Simulation summary

## Ag2CuAsSe4 (space group I-42m)
HSE results
calculated smallest direct gap: 0.05 eV
calculated band gap with SOC: 0.00 eV

## ScBaO₃ (space group Pm3̄m, no. 221)
a learned potential, on slabs that it relaxed and DFT didn't results
mean surface energy γ of the equilibrium morphology (slabs relaxed by ML force field, not by DFT): 0.394 J/m2
fractional contribution of the dominant facet family to the Wulff surface area, using MLFF-relaxed rather than DFT-relaxed slabs: 100 %
Wulff shape flatness (MLIP-relaxed slabs, no DFT relaxation): 1
elongation of the Wulff construction from slabs optimized with a machine learning interatomic potential but not with DFT: 1
sphericity Ψ of the Wulff construction from slabs optimized with a machine-learned interatomic potential and not with DFT: 0.90